| crystal | space group | system | method | result |
|---|---|---|---|---|
| Ir | I4/mmm | - | DFT (r2SCAN) | electronic density of states near the Fermi level (within about 0.2 eV) 1.097 states/eV per atom; average v_F 7.098 10⁵ m/s |
| NbTiSi4 | C2/m | - | DFT-PBEsol | electronic density of states near the Fermi level (within about 0.2 eV) 0.526 states/eV per atom; ħω_p (directional average) 5.187 eV; product of resistivity and electron mean free path, averaged over directions 10.78 10⁻¹⁶ Ω m² |
| LaCuAl2Ga | I4mm | (001) biaxial strain, ε = -3% | PBEsol+D3(BJ) | electronic density of states near the Fermi level (within about 0.2 eV) 0.248 states/eV per atom; E_strain 14.27 meV atom⁻¹; average in-plane stress (tensile positive) -4.370 GPa |
| Hf4PdAg | Cmmm | - | HISS+SOC | electronic density of states near the Fermi level (within about 0.2 eV) 0.459 states/eV per atom |
| ScHfN | P-6m2 | - | rMS-RPBEl | electronic density of states near the Fermi level (within about 0.2 eV) 0.387 states/eV per atom |
| Nb2TaVC4 | R-3m | - | hybrid DFT (HSE06) | electronic density of states near the Fermi level (within about 0.2 eV) 0.338 states/eV per atom |
| Ta2Ti2GeSi | P4mm | on the lattice of Ta2V2GeSi | HSEsol | electronic density of states near the Fermi level (within about 0.2 eV) 0.398 states/eV per atom |
| LaIrAsO | P4/nmm | - | hybrid DFT (HSE06) | electronic density of states near the Fermi level (within about 0.2 eV) 0.230 states/eV per atom |
| YNiB2 | Amm2 | in the YNiC2 lattice | DFT-PBEsol | electronic density of states near the Fermi level (within about 0.2 eV) 0.710 states/eV per atom; average v_F 2.511 10⁵ m/s |
| PdIn | Pm-3m | +1.5% axial strain in the [111] direction | SOGGA | electronic density of states near the Fermi level (within about 0.2 eV) 0.336 states/eV per atom; average v_F 10.26 10⁵ m/s; E_strain 1.651 meV atom⁻¹; longitudinal stress in uniaxial tension (+) or compression (−) 2.363 GPa |
| WCo | Pmma | under biaxial strain of +1.5% in the (001) plane, other dimensions fixed | DFT-PBEsol | electronic density of states near the Fermi level (within about 0.2 eV) 0.901 states/eV per atom; average v_F 3.597 10⁵ m/s; E_strain 12.33 meV atom⁻¹; average in-plane stress (tensile positive) 10.12 GPa |
| TaRuNiCu | Pmmm | under biaxial strain of -2.4% in the (001) plane, other dimensions fixed | hybrid DFT (HSE06) | electronic density of states near the Fermi level (within about 0.2 eV) 0.113 states/eV per atom; E_strain 30.32 meV atom⁻¹; average in-plane stress (tensile positive) -16.32 GPa |